At the r2SCAN with HSE06 band edges level, chlorine at an interstitial site (Cl_i) in monoclinic Ga2O3 (remark: a lower state may be missing) shows a most positive thermodynamically stable charge state of 1 e and a minimum stable charge state of -1 e.

At the r2SCAN-D4//ωB97X-D3(BJ) level, gaseous RuF5 (name: ruthenium pentafluoride) (remark: not checked against measurements) shows a vertical ionization energy of 12.16 eV, an adiabatic IP of 11.71 eV and a vertical first electron affinity of 3.33 eV.

According to LAK ΔSCF on r2SCAN geometries, an In atom (with a share of the trapped electrons; neighbours O at 2.15, 2.17, 2.18, 2.22 and 2.31 Å; nearest metal Ga at 2.84 Å; 2.53 Å from the defect) at an O vacancy holding one H (charge -1; as H on metal; the missing O was bonded to 1 In and 2 Ga; nearest metals Ga at 1.6 Å, Ga at 2.2 Å, In at 2.5 Å, Ga at 2.7 Å and Ga at 3.5 Å) in amorphous In-Ga-Zn-O (In:Ga:Zn = 2:3:1) (remark: not checked against measurements; a learned potential made the glass; it may ionize in a larger cell; metals trap two of the electrons, and in HSE06 such forms are almost never as stable as charge +1; without the cell's charged background, about 0.2 eV higher per unit of positive charge) has an In 3d core-level binding energy shift relative to the In average in the defect-free film of -0.14 eV.

According to r2SCAN+rVV10, tricarbonyl(1,3-cyclohexadiene)ruthenium adsorbed on a full inhibitor layer of butanal (bound by butanal → C4H7O* + ½ H2; 5.6 per nm²) on bare TiN(100) slab (1.78 nm² cell) (remark: not checked against measurements; its electronic state is in doubt) has an energy of molecular adsorption, with negative values meaning bound of -0.65 eV.

At the HISS level, chromium substituting for indium (Cr_In) in bixbyite In2O3 (space group Ia-3) (on the In site with 6 O neighbours at a mean 2.19 Å, net spin 1 μB at charge +2 and 2 μB at charge +1) (remark: such values missed their lab check) shows a free-to-bound emission linewidth at 0 K (electron capture in charge state +2) of 0.57 eV.

According to RPBE-D3//r2SCAN+rVV10, (benzene)(1,3-cyclohexadiene)ruthenium adsorbed on Si(100)-(2×1), with one H on each dimer atom (coverage 0.85 per nm², intact) (remark: not checked against measurements) has an energy of adsorption, negative when adsorption is favorable of -0.55 eV.

According to HSE06 (relaxed in HSE06), oxygen vacancy in amorphous mixed Ga–Zn oxide, metal ratio Ga:Zn = 1:5 (150-atom sample no. 6, Fermi level at the conduction band minimum, against ½O2) (remark: a learned potential made the glass; not checked against measurements; corrected for the glass's own relaxation) has a ΔEf(min) + ΔEm(long-range) for charge state +2 of 3.92 eV.

According to r2SCAN+rVV10, Pt(MeCp)Me3 adsorbed on Mo(110), with half a layer of O in threefold hollows (2×1) (coverage 0.89 per nm², intact) has a net charge of the adsorbed species by Bader partitioning of 0.14 e and a Φ(with adsorbate) − Φ(without adsorbate) of -0.70 eV.

At the rev-vdW-DF2 level, an ordered monolayer of the phosphonic acid C11H25O3P (R-PO(OH)2 → RPO3H* + ½ H2, R = undecyl) on clean Ru(0001) (3.97 molecules per nm², 1 per cell) (remark: not checked against measurements) shows a ΔE_rxn per molecule (vs uncoated surface + gas, negative if favourable) of -2.88 eV, a grafting energy per unit area from the vapour onto the ungrafted surface (negative = favourable) of -11.4 eV/nm² and a Φ_bare of 5.34 eV.

At the PBE0-D3(BJ)/SMD//B3LYP-D4 with 12 explicit outer waters level, the single-electron reduction of the [Ru(C6H4O2)(H2O)4]⁺ cation to its neutral form in water (ligand, in any protonation state: catecholate) (remark: the method's mean absolute error on like measurements is 0.19 V) shows an E⁰ vs. standard hydrogen electrode of -0.24 V.

At the ωB97M-V/SMD//B3LYP-D4 level, the aqueous-phase peracetic acid oxidation of the Ge-Si bond in a GeF3-SiH3 cluster representing SiGe (3 further explicit waters, etchant at 1 mol/L, multistep oxidation) (remark: this method missed its lab check; ωB97M-V's barriers for Ge and SiGe are far above those from measured etch rates) shows a Δ‡G at 25 °C (greatest increase from the reactants or any preceding local minimum) of 77.9 kJ/mol and a log10 of the reaction rate per bond in 1/s from the Eyring equation at 25 °C with 1 M etchant of -0.9.

According to optB88-vdW//rev-vdW-DF2, the reaction Ir(CH2CHCH2)* + H* → Ir* + CH3CHCH2* on Al/Ir-terminated IrAl(110) (remark: the same calculation in rev-vdW-DF2 missed its lab check; a much lower path may exist) has an activation energy Ea (reference: reactants adsorbed separately) of 1.43 eV.

At the RPBE//r2SCAN+rVV10 level, the etch step *AlCl + *Cl → AlCl2(g) (the Al is an adatom, and takes Cl from the terrace) on (111) surface of aluminum carrying 5.4 Cl per nm² on the terrace (1.10 nm² cell) (remark: not checked against measurements; another form of the site takes a further ligand with no barrier; the saddle may be that of another motion) shows a ΔE‡ of -0.01 eV and a reverse barrier height referenced to the adsorbed products of 0.45 eV.

At the r2SCAN + T-matrix and Boltzmann transport level, antimony substituting for phosphorus (Sb_P) in 3C-GaP (neutral, 1e20 defects/cm³) (remark: this method missed its lab check) shows a lattice thermal conductivity reduction at 300 K of 60 % and a thermal resistivity increment ΔW (300 K) of 14 m K/kW.

According to harmonic transition-state theory on r2SCAN+rVV10//rev-vdW-DF2, the reaction CNH2* → NH2* + C* on Si-terminated CoSi2(111) (remark: the same calculation in rev-vdW-DF2 missed its lab check on barriers) has a base-10 logarithm of the forward reaction rate constant in s⁻¹ at 200 °C of -4.3, a base-10 logarithm of the forward reaction rate constant in s⁻¹ at 300 °C of -1.3 and a base-10 logarithm of the forward reaction rate constant in s⁻¹ at 400 °C of 0.8.

At the one-shot HSE06 on r2SCAN+rVV10 orbitals and geometries level, a free-standing (-111) film of 6 cation layers cut from monoclinic (P21/c) HfO2 (bare, doped with 2 Sm for Hf and 1 O vacancy per 44 Å² cell, dopants in the second cation layer) (remark: the same calculation in r2SCAN+rVV10 missed its lab check) shows a segregation energy from the film's middle (negative if favorable) of -0.371 eV per Sm.

According to RPBE-D3//r2SCAN+rVV10, Ni(acac)2/hydroxylated α-Al2O3(0001), bridging OH density 15.3 nm⁻² (coverage 0.73 per nm², intact) (remark: not checked against measurements) has an energy of adsorption, negative when adsorption is favorable of -1.70 eV.

According to HISS, nitrogen substituting for oxygen in amorphous indium gallium zinc oxide (In:Ga:Zn = 10:1:1) (at an O site originally bonded to In at 2.08 Å, Zn at 2.09 Å, In at 2.11 Å, In at 2.52 Å, Fermi level at the conduction band minimum, against ½N2 and ½O2) (remark: a learned potential made the glass; not checked against measurements, and a related check on crystals missed; one site in one model; may include the glass's own relaxation) has a formation energy in charge state +1 of 5.89 eV and a formation energy in charge state -1 of 4.11 eV.

At the HSE06 ΔSCF level, a Hf atom (bonded to 6 O at 2.02 to 2.22 Å; 2.4 Å from the defect's centre; 1.5 Å into the monoclinic HfO2 from the interface) at an O vacancy (charge -1; spin moment 1 μB; 0.2 Å into the monoclinic HfO2 from the interface) in a stack of m-phase HfO2(001) on an amorphous SiO2 layer (remark: atoms' shifts narrowly missed their lab check; one small model of the interface; the mean of any spin-split line; the frozen core made Hf's shifts 21% too large in test molecules) shows a ΔBE of Hf 4f (reference: mean line inside monoclinic HfO2, defect absent) of -1.24 eV.

At the HSE level, interstitial N in wurtzite GaN (space group P63mc) (net spin 1 μB at charge 0 and 0 μB at charge -1) (remark: such barriers missed their lab check, and real ones can be far lower) shows a classical barrier for electron capture at charge state 0 (configuration-coordinate diagram) of 0.00 eV, a Marcus barrier height for electron trapping at the defect with charge 0 of 0.00 eV, a classical barrier for hole capture at charge state -1 (configuration-coordinate diagram) of 1.42 eV and an Eb (Marcus), hole capture, q = -1 of 1.22 eV.

At the ωB97M-V//PBE0-D3(BJ) level, the gas-phase reaction AlMe2I → AlMe2 + I (remark: not checked against measurements) shows a bond dissociation enthalpy at 298 K of 360.7 kJ/mol, a reaction Gibbs free energy at 298 K and 1 bar of 325 kJ/mol, a reaction Gibbs free energy at 500 K and 1 bar of 299 kJ/mol and a reaction Gibbs free energy at 700 K and 1 bar of 274 kJ/mol.

According to HSE, Re3N (space group P-6m2) (r2SCAN structure) has a (ρ₀λ)_a, constant mean free path of 10.8 ×10⁻¹⁶ Ω m², a resistivity–mean free path product for transport along c, constant-λ approximation of 6.30 ×10⁻¹⁶ Ω m² and a ρ·λ (constant-MFP model, with ρ taken as 3/Tr σ) of 8.72 ×10⁻¹⁶ Ω m².

According to LAK + defect scattering theory, off-center substitutional O at the Ru site in RuAl (space group Pm-3m) (remark: not checked against measurements) has a Δρ0/c in the dilute limit of 10.1 μΩ cm per at.%.

At the r2SCAN+rVV10 level, a substrate-free Hf0.5Zr0.5O2 film with a thickness of 8 cation layers, cut parallel to the (011) plane of the polar Pca21 crystal (polar axis c, Hf and Zr in alternate planes, with 1 × (Cl⁻ added on the positive face and H⁺ added on the negative face) per 37 Å² cell) (remark: not checked against measurements) shows a mean cation Bader charge QB in cation layer 7 from the positively polarised surface of 2.68 e and a mean cation Bader charge QB in cation layer 8 from the positively polarised surface of 2.62 e.